DFT results

* X₁-La₂SiO₅(101̄) on a cubic BaSnO₃(110) substrate: r2SCAN+rVV10 work of separation 1.82 J/m², shortest distance across 2.03 Å, interface dipole -0.313 eV
* fcc Pt(111) on a TaN(101̄0) [P6̄2m] substrate, lattice match 3: r2SCAN+rVV10 work of separation 4.34 J/m², shortest distance across 2.14 Å, contact potential 1.14 eV